First-principles data

Crystal	Symmetry	Case	Theory	Result
Mg2In2Te5	C2	temperature: 300	r²SCAN+rVV10	κ_L along c at room temperature (r2SCAN-BTE) 2.38 W/m·K
SrFe(PO4)F2	P2_1/c	-	r²SCAN+U, from the elastic constants	compressional wave speed in the polycrystal 6.01 km/s; transverse elastic wave velocity v_t of the polycrystalline material 3.21 km/s; Debye characteristic temperature from elastic data 460 K
Rb2Ag2Zn	Immm	spin-orbit: if heavy	r²SCAN	α²F-weighted log-average phonon energy from r2SCAN, including any correction for SOC 6.7 meV; clean-limit London penetration depth (r2SCAN, with any spin-orbit correction) 53 nm; ξ_clean (r²SCAN, incl. spin-orbit coupling correction, if any) 2966 nm; λ × mean-squared phonon energy from r2SCAN (SOC correction included, if any) 29 meV²; thermodynamic critical magnetic field at 0 K 2 mT
Nb2Pd3Se8	Pbam	-	r²SCAN's bands fitted to HSE06's (with spin-orbit coupling)	energy gap E_g of the band structure used, at the HSE06+SOC level 1.00 eV
Sc5AsSe4	Immm	(105) surface	r²SCAN	surface formation energy 0.53 J/m²
Sc2GeSe	R-3m	-	r²SCAN	ρ 4.80 g/cm3; decomposition energy (negative if stable) 2 meV/atom; cohesive energy of the solid 5.04 eV per atom; DOS(E_F) 0.15 per eV per atom
MnFeAl	P63/mmc	-	r²SCAN	ρ 5.71 g/cm3; decomposition energy (negative if stable) 68 meV/atom; cohesive energy of the solid 3.99 eV per atom; DOS(E_F) 0.28 per eV per atom
TiIrBe2	Fm-3m	-	r²SCAN	ρ 9.47 g/cm3; decomposition energy (negative if stable) 135 meV/atom; cohesive energy of the solid 5.45 eV per atom; DOS(E_F) 0.30 per eV per atom